{"formula": "orthorhombic LaIrIn4 (0 0 1)", "sg": "Pmma", "case": "thickness t = 14.9 Å", "xc": "SOGGA", "vacuum work function [eV]": 3.32}
{"formula": "monoclinic IrAu2Zn5", "sg": "C2/m", "case": "neutral B interstitial (B_{i}), 32-atom supercell, referenced to the pure elements", "xc": "MACE-MPA-0 (machine-learned potential)", "formation enthalpy [eV]": 1.09}
{"formula": "tetragonal MgLaSn (1 0 0)", "sg": "P4/nmm", "case": "thickness t = 9.2 Å", "xc": "GGA-PBEsol", "DOS near E_F (about ±0.2 eV) [states/eV per atom]": 0.899}
{"formula": "orthorhombic WPt2Si3", "sg": "Pmc21", "xc": "MS0", "E_f [eV per atom]": -0.44}
{"formula": "tetragonal Cu2ZnI4", "sg": "I-42m", "xc": "r2SCAN+D3(BJ)-ATM", "E_f [eV per atom]": -0.60}
{"formula": "cubic SrCaAgBi", "sg": "F-43m", "xc": "HSE", "remark": "doubtful", "computed largest gap near E_F [eV]": 0.579, "computed energy gap between occupied and unoccupied states [eV]": 0.579}
{"formula": "rhombohedral ordered Hf0.5Zr0.5Cu3 (11-20)", "sg": "R-3", "case": "thickness t = 3.7 Å", "xc": "HSE", "computed bandgap energy [eV]": 0.00}
{"formula": "SrRh2O6", "sg": "P-31m", "case": "(11-20) surface, 10.4 Å film", "xc": "r²SCAN", "largest local spin magnetic moment μ_spin [Bohr magnetons]": 0.703}